AlNTi₂ (P6₃/mmc) | HSE06 hybrid DFT | density of states N(E) averaged over approximately E_F ± 0.4 eV: 0.329 states/eV per atom
Ba₃Ga₅ (P6₃/mmc), lanthanum dopant on a barium site (18-fold site), on 1 of 12 sublattice sites | rMS-RPBEl | density of states N(E) averaged over approximately E_F ± 0.4 eV: 0.447 states/eV per atom
CNTi₂ (P3m1), molybdenum dopant on a titanium site (site 1 of 6), on 1 of 24 sublattice sites | HSEsol | density of states N(E) averaged over approximately E_F ± 0.4 eV: 0.237 states/eV per atom
AuGaPd₂Sc₄ (R-3m), tin dopant on a gallium site, on 1 of 4 sublattice sites | HSE06 hybrid DFT | density of states N(E) averaged over approximately E_F ± 0.4 eV: 0.509 states/eV per atom
GeTeZn (P3m1) | WC | density of states N(E) averaged over approximately E_F ± 0.4 eV: 0.380 states/eV per atom
Co₈NbZr₃ (Cm) | HSE06 hybrid DFT | density of states N(E) averaged over approximately E_F ± 0.4 eV: 0.836 states/eV per atom
CuTe₂Zr₆ (P31m) | r2SCAN meta-GGA | density of states N(E) averaged over approximately E_F ± 0.4 eV: 0.609 states/eV per atom
TaMo3Se8 (Pm) | HSEsol | density of states N(E) averaged over approximately E_F ± 0.4 eV: 0.226 states/eV per atom